Computed values

When a Si atom (bonded to 2 O at 1.65 to 1.66 Å and 2 N at 1.70 to 1.71 Å; 1.6 Å from the defect's centre; 1.3 Å into the amorphous Si3N4 from the interface) at an O vacancy (charge +2; 0.2 Å into the amorphous SiO2 from the interface) in a stack of SiO2 on Si3N4 is calculated with PBEsol ΔSCF on HSE06 geometries (remark: atoms' shifts narrowly missed their lab check; one small model of the interface; the defect has rebonded away from its first site; the frozen core made Si's shifts 12% too large in test molecules), the final-state (screening) part of the Si 2p shift (relative to the mean line inside the amorphous Si3N4 without the defect) is 0.31 eV.